PET-OMAD-S (machine-learned potential) gives KNaO in F-43m, no. 216 (under 20 GPa) a volume of 13.5 Å³ per atom.
PBEsol predicts that 4H-SiC in P63mc (started as P63mc (form 2)) has a density of 3.204 g/cm³, a mean distance to the nearest neighbour of 1.888 Å, a lattice constant a of 3.083 Å, a lattice constant c of 10.09 Å and a shortest distance from Si to another atom of 1.887 Å. Experimentally, it has a density of 3.22 g/cm³ (4H, 298 K, from lattice parameters) and a = 3.08 Å (4H, may contain about 1 at% Al, X-ray diffraction).
PBE predicts that Ti3VSi4 in Pm, no. 6 has a volume of 14.6 Å³ per atom.
PET-OMAD-S (machine-learned potential) predicts that cubic perovskite LaAlO3 (remark: without LO-TO splitting) has a highest zone-center phonon of 650 cm⁻¹.